DFT results

1. tetragonal PdPtScZn in I-4m2, (1 0 0) slab, slab thickness = 8.2 Å: DFT-PBEsol surface energy 1.73 J/m²
2. monoclinic BiIn2LaSe4 in P2/m: DFT-r2SCAN shear modulus (Hill average) 18.62 GPa, Young's modulus (Hill average) 47.82 GPa, Poisson's ratio (Hill average) 0.284, longitudinal speed of sound in a polycrystal 3.192 km/s, transverse speed of sound in a polycrystal 1.752 km/s, elastic Debye temperature 186.0 K
3. 1T-PtTe2, substitutional bismuth on the platinum site, sublattice concentration 1/9: DFT-PBEsol (remark: doubtful: it relaxed to a cell whose proportions differ from the given one's by over 8%) density of states within about 0.4 eV of the Fermi level 0.406 states/eV per atom
4. monoclinic Pb3SSeTe in P21/m: r²SCAN+rVV10 (remark: doubtful: it includes the strain energy of another functional's geometry) formation energy -0.53 eV per atom
5. rhombohedral NpRh3 in R-3m: PBEsol+SOC density of states within about 0.4 eV of the Fermi level 1.916 states/eV per atom, largest spin moment on one atom 1.641 μB, largest orbital moment on one atom, in size 1.781 μB
6. monoclinic Sb6SeTe8 in C2/m, atomically thin sheet, 2 ML: rVV10 ionization potential 5.04 eV
7. SrCaNi4Sn2 in P-6m2, neutral Ni vacancy (7-fold site), 32-atom cell, from the pure elements: DFT-HSE06 (remark: doubtful: it includes the strain energy of another functional's geometry) formation energy 0.42 eV
8. tetragonal AsCu3Se4 in I-42m, substitutional magnesium on the arsenic site, sublattice concentration 1/4: DFT-HSE06 (remark: doubtful: it includes the strain energy of another functional's geometry) substitution energy -0.81 eV
9. tetragonal Bi2SSc2Sr2 in I4/mmm, neutral vacant sulfur site, 35-site supercell, all Δμ = 0 relative to the elemental phases: DFT-HSE06 (remark: doubtful: it includes the strain energy of another functional's geometry) formation energy 3.72 eV
10. orthorhombic Al5BaNiPt in Imm2: WC (remark: doubtful: it includes the strain energy of another functional's geometry) formation energy -0.65 eV per atom
11. rhombohedral C5HfNbTi3 in R3m, substitutional tungsten on the titanium site (site 3 of 3), sublattice concentration 1/12: DFT-r2SCAN density of states within about 0.4 eV of the Fermi level 0.234 states/eV per atom
12. tetragonal Ca2Ge4Pt3Zr in P-4m2, neutral vacant platinum site (5-fold site), 30-site supercell, all Δμ = 0 relative to the elemental phases: optB88-vdW (remark: doubtful: it includes the strain energy of another functional's geometry) formation energy 1.31 eV